Computed values

SCAN run on GaBP2 in Pmc21 finished: calculated maximum gap around the Fermi energy = 0.505 eV, calculated highest occupied to lowest unoccupied eigenvalue gap = 0.505 eV
r²SCAN+rVV10 run on Ba4PtO6 in R-3c, Nb substituting for Pt, 1 in 4 finished: net spin magnetization integrated over the cell = 1 μB, maximum spin magnetic moment on a single atom = 0.254 μB
DFT-PBEsol run on Co3Pt2NiSi3(11-20) in P3m1, 3.8 Å film finished: average nearest-neighbor distance ⟨dNN⟩ = 2.274 Å, geometric slab thickness excluding atomic radii = 2.520 Å, minimum interatomic distance = 2.211 Å
PET-MAD-S 1.6 (machine-learned potential) run on Mg2Tl in P31m, neutral H_i, 54-atom cell, Mg-rich finished: ΔEf = 0.31 eV
DFT-PBEsol run on CsK4H5(010) in C2/m, 8.1 Å film finished: ionisation energy = 3.28 eV
DFT-PBEsol run on Co5NiGa6, (010) thin film, about 12 Å thick ({110} on the underlying cubic axes), with Rh for the outermost Co finished: density of states within about 0.2 eV of the Fermi energy = 0.458 states/eV per atom
SevenNet-l3i5 (machine-learned potential) run on Y2FeCo3(10-10) in P6_3/mmc, 13.2 Å film finished: surface energy σ = 1.03 J/m2
vdW-DF3-opt2 run on AuTlS2 in P4/mbm, (100) surface, 7.4 Å film finished: ionisation energy = 5.53 eV
PBEsol+DMFT run on CoCu3(11-20) in P-6m2, 3.7 Å film finished: largest paramagnetic-state d-shell local moment at long times = 1.512 μB, largest equal-time local magnetic moment of any d shell = 1.819 μB, QP mass enhancement = 4.571
MS-B86bl run on NiAs-type PtSn in P6_3/mmc, Hf_Sn, 1 in 16 (remark: doubtful: it includes the strain energy of another functional's geometry) finished: substitutional energy = -0.83 eV
hybrid DFT (HSE06) run on Mn3CrAl4B4 in Cm finished: calculated bandgap energy = 0.00 eV
hybrid DFT (HSE06) run on Zr4NbC4(001) in I4/m, 9.3 Å film finished: calculated bandgap energy = 0.00 eV
DFT (r2SCAN) run on Eu5Bi3 in P6_3/mcm, K_Eu (8-fold site), 1 in 20 finished: density of states within about 0.4 eV of the Fermi energy = 3.572 states/eV per atom, spin polarisation near the Fermi level = 99.41 %, net spin magnetization integrated over the cell = 136 μB, maximum spin magnetic moment on a single atom = 7.034 μB
DFT (r2SCAN) run on MnCO3 in P2/c, B_C, 1 in 6 (remark: not the ground state) finished: lattice parameter along the a axis = 3.778 Å, cell parameter along the b axis = 4.782 Å, c-axis lattice parameter = 6.017 Å, average distance from the dopant site to its 3 nearest neighbors = 1.377 Å, volume change per atom = -1.901 %
PBEsol+DMFT run on Sc4TiAl3 in P4/mmm, neutral V_Sc, 32-atom cell finished: largest paramagnetic-state d-shell local moment at long times = 1.904 μB, largest equal-time local magnetic moment of any d shell = 2.307 μB
DFT (r2SCAN) run on Sc2HfRu3(101) in P4/mmm, 9.1 Å film finished: E_vac − EF = 3.59 eV
OFR2 run on Ta3Mo3C5N in P2 (remark: doubtful: it includes the strain energy of another functional's geometry) finished: formation enthalpy = -0.43 eV atom⁻¹
DFT-PBEsol run on VPd2(100) in Immm, 9.4 Å film finished: density of states within about 0.2 eV of the Fermi energy = 1.169 states/eV per atom
DFT (r2SCAN) run on BaIr2B2(101) in I4/mmm, 3.7 Å film finished: E_vac − EF = 4.31 eV
hybrid DFT (HSE06) run on CoAsTe in P213, Se substituting for As, 1 in 16 finished: calculated maximum gap around the Fermi energy = 0.992 eV, calculated highest occupied to lowest unoccupied eigenvalue gap = 0.000 eV
DFT (r2SCAN) run on Nb2AsP in P1, neutral P-on-Nb antisite (site 1 of 4), 24-atom cell (remark: doubtful: the moment doesn't fit the electron count, so bands are partly filled on this k-mesh) finished: net spin magnetization integrated over the cell = 0.750 μB, maximum spin magnetic moment on a single atom = 0.230 μB
DFT (r2SCAN) run on SrCaZn2Si2(11-20) in P-3m1, 6.3 Å film finished: calculated bandgap energy = 0.00 eV
DFT (r2SCAN) run on EuCoO3 in Pnma, (100) surface, 10.6 Å film (remark: doubtful: the cells may be in different spin or electronic states, so their differences needn't come from the stated change) finished: surface energy σ = 1.13 J/m2
hybrid DFT (HSE06) run on InSbSe3, sheet (remark: doubtful) finished: ionisation energy = 5.70 eV
DFT-PBEsol run on Hf2Pt3Pd(110) in P4mm, 7.2 Å film finished: E_vac − EF = 4.55 eV
DFT-PBEsol run on Hf2Co12P7 in P-6, neutral V_P (site 1 of 3), 42-atom cell finished: density of states within about 0.4 eV of the Fermi energy = 0.736 states/eV per atom, spin polarisation near the Fermi level = -6.07 %, net spin magnetization integrated over the cell = 11.48 μB, maximum spin magnetic moment on a single atom = 0.874 μB
HSEsol run on CoNi4Al5 in C2/m finished: density of states within about 0.2 eV of the Fermi energy = 0.318 states/eV per atom
SCAN+rVV10 run on CrIn2SbO8 in Cmmm finished: maximum spin magnetic moment on a single atom = 1.238 μB
hybrid DFT (HSE06) run on LaSe2 in P2_1/c, Te_Se (next to 1 Se), 1 in 16 (remark: doubtful: it includes the strain energy of another functional's geometry) finished: substitutional energy = 0.55 eV
hybrid DFT (HSE06) run on Ti4C2O(001) in C2/m, 9.2 Å film finished: density of states within about 0.2 eV of the Fermi energy = 0.462 states/eV per atom
hybrid DFT (HSE06) run on La6SbBi5 in C2/m finished: calculated bandgap energy = 0.00 eV
DFT-PBEsol run on IrCuIn4 in Fmmm, Ag_Cu, 1 in 4 finished: substitutional energy = -0.06 eV